GGA-PBEsol predicts that Ta₅Sb [Cmmm] has a lowest zone-centre optic mode frequency (negative when imaginary) of 54.38 1/cm.
HSE06+D3 gives carbon dioxide [Pa3̄] a lowest zone-centre optic mode frequency (negative when imaginary) of 58.57 1/cm.
PET-OMat-S (machine-learned potential) gives PdPt₆Ni₅ [Immm] a lowest zone-centre optic mode frequency (negative when imaginary) of 72.48 1/cm.
rVV10 predicts that C₆Cl₄S₄ [P2₁/c] has a lowest zone-centre optic mode frequency (negative when imaginary) of 27.85 1/cm.
optPBE-vdW predicts that Mg₂Ga₂Te₂Se₃ [P3̄m1] has a lowest zone-centre optic mode frequency (negative when imaginary) of 27.93 1/cm.
GGA-PBEsol gives Cd₄MgS₅ [I4̄m2] a lowest zone-centre optic mode frequency (negative when imaginary) of 42.23 1/cm, a direction-averaged optical dielectric constant of 5.796 and a static refractive index n(0) averaged over directions of 2.408.
GGA-PBEsol gives HfNbGaC [P6̄m2] a lowest zone-centre optic mode frequency (negative when imaginary) of 65.34 1/cm.
SevenNet-0 (machine-learned potential) predicts that Hf₄NiGa [P4/mcc] has a lowest zone-centre optic mode frequency (negative when imaginary) of 56.53 1/cm.
PET-OMAD-S (machine-learned potential) gives Cu₄LiAl [C2/m] a lowest zone-centre optic mode frequency (negative when imaginary) of 127.6 1/cm.
PET-OMat-S (machine-learned potential) predicts that V₃CrAl₂C₂ [P3m1] has a lowest zone-centre optic mode frequency (negative when imaginary) of 101.2 1/cm.
MACE-MPA-0+D3(BJ) (machine-learned potential) predicts that BaGa₂HfO₆ [R3̄] has a lowest zone-centre optic mode frequency (negative when imaginary) of 63.80 1/cm.
rVV10 gives tetrafluorobenzene [P2₁/c] (4 GPa) a lowest zone-centre optic mode frequency (negative when imaginary) of 54.49 1/cm.
SevenNet-0+D3(BJ) (machine-learned potential) gives thiophosphoryl fluoride [Pmn2₁] (remark: doubtful: it relaxed to a cell whose proportions differ from the given one's by over 8%) a lowest zone-centre optic mode frequency (negative when imaginary) of 50.49 1/cm.
PET-OMat-S (machine-learned potential) gives HgSnAs [C2] a lowest zone-centre optic mode frequency (negative when imaginary) of 16.51 1/cm.
PET-OMat-S (machine-learned potential) gives Ti2Al3Ir3 [R-3m] a lowest zone-centre optic mode frequency (negative when imaginary) of 79.71 1/cm.
SevenNet-0 (machine-learned potential) gives ZrPdCuTl [F4̄3m] a lowest zone-centre optic mode frequency (negative when imaginary) of 80.31 1/cm.
PET-MAD-S 1.6+D3(BJ) (machine-learned potential) predicts that HfSn₂S₄Se₂ [C2/m] has a lowest zone-centre optic mode frequency (negative when imaginary) of 41.59 1/cm.
SevenNet-0 (machine-learned potential) gives Cs₃In₃P₂ [R3̄m] (remark: doubtful: it relaxed to a cell whose proportions differ from the given one's by over 8%) a lowest zone-centre optic mode frequency (negative when imaginary) of 19.62 1/cm.
rVV10 gives C₁₀H₁₄O₄Pt [P1̄] (6 GPa) a lowest zone-centre optic mode frequency (negative when imaginary) of 66.82 1/cm.
PET-OMat-S+D3(BJ) (machine-learned potential) gives BiInS₃ [R3m] a lowest zone-centre optic mode frequency (negative when imaginary) of 45.65 1/cm.
CHGNet 0.3.0 (machine-learned potential) predicts that Ba₂Fe₂OSe₂H₂ [I4/mmm] has a lowest zone-centre optic mode frequency (negative when imaginary) of -38.22 1/cm.
PET-MAD-S 1.6 (machine-learned potential) predicts that Ba₃Al₂Ge₂ [Immm] has a lowest zone-centre optic mode frequency (negative when imaginary) of 53.18 1/cm.
r2SCAN+D3(BJ) gives C₁₃H₆F₄O₄Se [P2₁2₁2₁] a lowest zone-centre optic mode frequency (negative when imaginary) of 11.80 1/cm.
SevenNet-0 (machine-learned potential) gives Pd3Si4 [C2/m] a lowest zone-centre optic mode frequency (negative when imaginary) of 62.24 1/cm.